{"compound": "HfO2", "space_group": "Pca21", "method": "PBE+D3(BJ)", "energy relative to the P21/c structure [meV/atom]": 18.53}